Computed values

harmonic transition-state theory on rev-vdW-DF2 predicts that the surface reaction MoO2Cl2_ads → MoOCl2_ads + O_ads on Mo(110) with 7.1 × 10¹⁴ cm⁻² of preadsorbed CO (cell cross-section 1.12 nm^2) (remark: this method missed its lab check on clean surfaces' barriers; may be too fast, as any rise to the separated fragments isn't counted) has a log10 of the reaction probability per collision from the gas (300 °C, if the layer doesn't block it) of 0.0.
harmonic transition-state theory on r2SCAN+rVV10//rev-vdW-DF2 predicts that the reaction HCOOH* → CHOH* + O* on Ru(10-15) precovered with 1.2 chd per nm² (1.69 nm² cell, chd: 1,3-cyclohexadiene) (remark: the same calculation in rev-vdW-DF2 missed its lab check on clean surfaces' barriers; any barrier to entering the layer is left out) has a log10 of the reaction probability per collision from the gas (300 °C, if the layer doesn't block it) of 0.0.
harmonic transition-state theory on r2SCAN+rVV10//rev-vdW-DF2 predicts that the reaction Ir(MeCp)(cod)* → Ir(cyclo[CCH2CH2CHCHCH2CH2CH])(MeCp)* + H* on Ir(111) precovered with 5.0 O per nm² (1.61 nm² cell, cod: 1,5-cyclooctadiene) (remark: the same calculation in rev-vdW-DF2 missed its lab check on clean surfaces' barriers; any barrier to entering the layer is left out) has a log10 of the reaction probability per collision from the gas (300 °C, if the layer doesn't block it) of 0.0.
harmonic transition-state theory on RPBE//rev-vdW-DF2 predicts that the reaction Rh(EtCp)(chd)* → Rh(chd)* + (EtCp)* on Rh(111) precovered with 7.6 CO per nm² (1.57 nm² cell, chd: 1,3-cyclohexadiene) (remark: a lower path may have been missed; any barrier to entering the layer is left out; DFT didn't follow the whole path; may be too fast, as any rise to the separated fragments isn't counted) has a log10 of the reaction probability per collision from the gas (300 °C, if the layer doesn't block it) of -20.7.
harmonic transition-state theory on optB88-vdW//rev-vdW-DF2 gives Si2H6* → SiH3SiH2* + H* on Cl-precovered, Si-terminated tetragonal MoSi2(112) (8.1 Cl/nm²) (cell cross-section 1.24 nm^2) (remark: the same calculation in rev-vdW-DF2 missed its lab check on clean surfaces' barriers; the layer has a lower arrangement that the search missed; the saddle has no imaginary mode on a rigid slab; the surface itself rearranges; the layer rearranges into a higher form than its reference, and a lower one may exist; may include a further rebuilding of the surface) a log10 of the reaction probability per collision from the gas (300 °C, if the layer doesn't block it) of -8.5.